1. Mn2Ge (P63/mmc), spins ferromagnetic: hybrid DFT (HSE06) net spin moment 2.17 μB/atom